First-principles data

Compound & Space group & Functional & Bulk modulus [GPa] & measured \\
\hline
cubic BaZrO$_3$ & Pm$\bar{3}$m, No. 221 & GGA-PBEsol & 161 & - \\
Au & Fm-3m & MACE-MPA-0 (machine-learned potential) & 135 & bulk modulus = 166 GPa (fcc) \\
rhombohedral Ta$_2$VB$_6$ & R$\bar{3}$m, No. 166 & GGA-PBE & 294 & - \\
tetragonal Pb$_3$SnTe$_3$S & P4/mmm, No. 123 & MACE-MPA-0 (machine-learned potential) & 39 & - \\
monoclinic Zn$_3$Cd$_2$S$_4$Se & Cm, No. 8 & PET-MAD-S 1.6 (machine-learned potential) & 66 & - \\
monoclinic CrFeB$_8$ & P2/m, No. 10 & MACE-MPA-0 (machine-learned potential) & 275 & - \\
Sc2Hf2Cu3Ag & I4mm & PET-OMat-S (machine-learned potential) & 95 & - \\
orthorhombic Ta$_2$NbN$_3$ & Amm2, No. 38 & GGA-PBEsol & 356 & - \\